r2SCAN+rVV10 predicts that a full inhibitor layer of 2,2,6,6-tetramethyl-3,5-heptanedione (enol) (bound by Hthd → C11H19O2* + ½ H2) on pristine TiN(100) (supercell area 1.78 nm², surface density 1.7 molecules per nm²) has a mean surface-adsorbate O-Ti bond length of 1.97 Å, a mean Bader charge of the largest adsorbed fragment of a molecule of -0.87 e and a change in the cell's dipole moment from the uninhibited surface (positive if its positive end points outward) of 0.23 e Å.